Computed values

formula, symmetry, case, method, remark, result
In vacancy close to the In0.5Ga0.5As(110)/Al2O3 interface, -, "In0.5Ga0.5As side of interface 2, 2.6 Å in, lower In0.5Ga0.5As (110) face against Al2O3, 4 As first neighbours", HSE06, one site in one model; one charge is only metastable; includes a wider rearrangement of the stack; the carrier is trapped on other atoms nearby; the defect moves or rebonds away from this site; not converged with the cell's size; an unsure charge correction; this method missed its lab check; includes rebonding, "vertical CTL from q = -2 to q = -1 with respect to the In0.5Ga0.5As VBM 0.21 eV; reorganization energy in the final charge state, q = -2 → -1 0.87 eV; ΔQ = (Σ m_i ΔR_i²)^½ between charge states -1 and -2 5.7 amu^½ Å"
trinickel silicide (Ni3Si), Pm-3m, "L12-ordered, fully relaxed [100] tensile test", r2SCAN, -, small-strain Young's modulus 234 GPa
"OH-terminated α-cristobalite SiO2(101), 4.9 single SiOH/nm²", -, "reaction O-V(NMe2)3* + H2O → O-V(NMe2)2(OH)* + HNMe2 (co-reactant's ligand exchange; following O-H* + V(NMe2)4 → O-V(NMe2)3* + HNMe2; the grafted V is bonded to one O of the surface), surface supercell of 1.63 nm²", r2SCAN+rVV10, the reference surface isn't in its lowest form; the reference surface relaxed to a lower form, net charge of the reacting V atom from Bader analysis of the transition state 1.98 e; net charge of the reacting N atom from Bader analysis of the transition state -1.19 e
alpha-alumina, R-3c, "C_Al-Mg_Al pair, charge +1, spin 1/2, about C1 symmetry, nucleus: Mg with 6 O at 1.94 to 2.27 Å, part of the defect, 1.96 Å from the atom with the most spin", DD-PBE0 on HSE06 geometries, -, C_Q(²⁵Mg) 7.44 MHz; Voronoi spin population of the atom -0.002 electrons
amorphous Ga-Zn oxide (Ga:Zn = 5:1), -, "O atom (bonded to 3 Ga at 1.85 to 2.06 Å) (the lower in coupling of 2 such), defect-free, quenched sample 6", r2SCAN, such values missed their lab check; a learned potential made the glass, ¹⁷O quadrupolar coupling constant C_Q 4.52 MHz; EFG asymmetry parameter η 0.21
[TeO(C3H2O4)(OH)4]²⁻ in aqueous solution, -, "octahedral, singlet, ligand bound by 1 carboxyl O; ligand, in any protonation state: malonate", B3LYP-D4/C-PCM with no outer waters, -, harmonic wavenumber of the highest-frequency mode 3742 cm-1
non-crystalline In-Ga oxide of metal composition In:Ga = 2:1, -, "O atom (bonded to 2 In and 1 Ga; 3.99 Å from the defect) (the higher in coupling of 2 such) at an O vacancy holding one H (charge -1; as H on metal; the missing O was bonded to 4 In; nearest metals In at 2.0 Å, In at 2.2 Å, In at 2.4 Å, In at 2.6 Å and Ga at 3.4 Å)", LAK on r2SCAN geometries, "such values missed their lab check; a learned potential made the glass; it may ionize in a larger cell; metals trap two of the electrons, and in HSE06 such forms are almost never as stable as charge +1; includes a lasting rearrangement of the glass", ¹⁷O quadrupolar coupling constant C_Q 5.22 MHz
CH3OH* → CH3O* + H* on Mo(110) already carrying 1.7 × 10¹⁴ C6H6/cm², -, A = 1.75 nm², RPBE//rev-vdW-DF2, -, forward activation barrier from the adsorbed reactant 0.42 eV; reverse activation energy relative to the separately adsorbed products 1.63 eV
the reaction Al(CH3)2Cl* → Al(CH3)2* + Cl* on Al-terminated Al3Ta(110) precovered with 7.2 Br per nm², -, 1.4 nm² cell, rev-vdW-DF2, the layer has a lower arrangement that the search missed; the surface itself rearranges; counts from the reactant's rearranged layer; may include a further rebuilding of the surface, r(Al···Cl) of the scissile bond in the transition structure 3.73 angstrom; TS imaginary mode frequency with a frozen slab (absolute value) 50 cm-1; net charge on the adsorbate at the saddle point (Bader partitioning) 0.01 e; zero-point vibrational energy correction to the forward reaction barrier -0.01 eV
hafnium silicate (HfSiO4), I41/amd, "substitutional vanadium on the Hf site, most stable configuration of each charge state", r2SCAN, not checked against measurements, "(1-/2-) double acceptor level above the valence band 4.44 eV; d(E_T − E_V)/dp, -1/-2 level 45 meV/GPa; pressure coefficient of E_C − ε(-1/-2) -20 meV/GPa"
Mn at the (21-31) twin boundary in hcp Ru, -, "substituting for Ru, 1.07 solute atoms per nm²", r2SCAN + Landauer transport, this method missed its lab check on pure metals' clean boundaries; what a magnetic solute adds depends strongly on the functional; may not be converged, spin-resolved specific resistance (spin up) 1.57 fΩ m²; specific resistance for spin-down electrons 1.64 fΩ m²
defect complex of C_O and H near the interface of amorphous Al2O3 on amorphous In3GaZn2O8, -, "a-In3GaZn2O8 side of interface 1, d = 5.3 Å", HISS, one site in one model; the glass itself may hold the carrier; the passivant doesn't stay bonded at the defect; includes a wider rearrangement of the stack; an unsure charge correction; its depth differs with its charge; the same calculation in HSE06 missed its lab check, thermodynamic charge-state transition energy (+7/+5) measured from the valence band top of amorphous In3GaZn2O8 2.87 eV
indium phosphide (InP), F-43m, "substitutional C on the P site at the In-core 30° Shockley partial, Burgers vector 1/6⟨112⟩, line along ⟨110⟩, glide plane (111), core structure: glide set, with its core atoms paired along the line, one defect per 16.7 Å of line", r2SCAN, "this method missed its lab check in Si; includes the potential of a charged line, which depends on the cell", "binding energy to the dislocation, positive if they attract, Fermi level 65% of the way up the gap, charge +1 at the core and -1 in the bulk 0.48 eV; binding energy to the dislocation in charge state -1 (positive = attractive) 0.04 eV"
"amorphous mixed oxide of indium, gallium and zinc in the atomic proportions 2:1:3", -, "O atom (bonded to 1 In and 3 Zn; 3.52 Å from the defect) at interstitial H (charge +1; as a hydroxyl; nearest metals In at 2.7 Å, In at 2.8 Å, Zn at 2.8 Å, Zn at 2.8 Å and Ga at 3.1 Å)", r2SCAN, "not checked against measurements; a learned potential made the glass; includes a lasting rearrangement of the glass; without the cell's charged background, about 0.2 eV higher per unit of positive charge; with the core hole its sign may differ", O 1s BE shift (initial state only) vs. mean O BE of the defect-free film -0.05 eV; initial-state ΔBE(O 1s) vs. the same atom without the defect 0.02 eV
the reaction NiCl2* → NiCl* + Cl* on Ni(111), -, -, harmonic transition-state theory on optB88-vdW//rev-vdW-DF2, the same calculation in rev-vdW-DF2 missed its lab check on barriers, log10 of the rate constant of the forward reaction in s⁻¹ at 200 °C 9.3; log10 of the rate constant of the forward reaction in s⁻¹ at 300 °C 9.9; log10 of the rate constant of the forward reaction in s⁻¹ at 400 °C 10.3; base-10 logarithm of the per-site reverse rate constant in s⁻¹ at 300 °C and unit coverages 11.3; log10 of the reaction probability per incident gas molecule at 300 °C 0.0
decomposition of H2O* into OH* and H* over Rh(211) with MeCp preadsorbed at 1.7 × 10¹⁴ cm⁻², -, A = 1.78 nm², harmonic transition-state theory on optB88-vdW//rev-vdW-DF2, the same calculation in rev-vdW-DF2 missed its lab check on clean surfaces' barriers; the layer has a lower arrangement that the search missed; counts from the reactant's rearranged layer; any barrier to entering the layer is left out, "base-10 logarithm of the reaction probability per incident gas molecule at 300 °C, if not blocked by the layer -2.4"